| compound | system | functional | remark | log₁₀[r_uptake(H-terminated Si)/r_uptake(SiO2)] at 150 °C |
|---|---|---|---|---|
| (100)-oriented Si substrate (2×1, every dimer atom bonded to one H) relative to an amorphous SiO2 substrate (4.1 OH/nm²) | initial uptake of tricarbonyl(trimethylenemethane)ruthenium after the inhibitor trimethoxy(propyl)silane (100 Pa; a full layer wherever it stays), under 10 Pa of precursor | transition-state theory on rev-vdW-DF2//r2SCAN+rVV10 (no better than guessing on published processes) | this method missed its lab check on sticking probabilities; first steps on ideal surfaces, not a film's selectivity; one patch of a glass that a learned potential made; the reference surface relaxed to a lower form; the slab has a lower form; this approach missed its lab check on selectivity; uptake on H-terminated Si is rough | -8.9 |